Computed values

Calculations on a surface Zn atom (bonded to H and 3 O; 1.1 Å below the adsorbate-free surface's top heavy atom) beside intact adsorbed SiH2I2 on bare amorphous InGaZnO4 (coverage 0.86 per nm²) with r2SCAN+rVV10 (remark: one small patch, and a learned potential made the glass; at best metastable, as a reacted form is lower) yield a Zn-H bond distance of 1.68 angstrom, a d_min(Zn–O) of 1.82 angstrom and a length of the longest zinc–oxygen bond of 2.16 angstrom.